First-principles data

With HSE, we obtain for CuBe2GaS4 [I-4] a volume of 16.4 Å³ per atom.